DFT results

DD-RSH-CAM gives aluminum-site vanadium in ordered In0.75Al0.25As [P-43m] (alloy with ordered site occupancies) a distance from the V atom to its nearest neighbour, As (charge 0) of 2.51 Å, a displacement of the V atom from the lattice site (charge 0) of 0.01 Å, a distance from the V atom to its nearest neighbour, As (charge -1) of 2.55 Å and a displacement of the V atom from the lattice site (charge -1) of 0.16 Å.

DFT (r2SCAN) predicts that gallium-site vanadium in luzonite Ga0.75Al0.25As (alloy with ordered site occupancies) has a distance from the V atom to its nearest neighbour, As (charge 0) of 2.47 Å, a displacement of the V atom from the lattice site (charge 0) of 0.01 Å, a distance from the V atom to its nearest neighbour, As (charge -1) of 2.49 Å and a displacement of the V atom from the lattice site (charge -1) of 0.15 Å.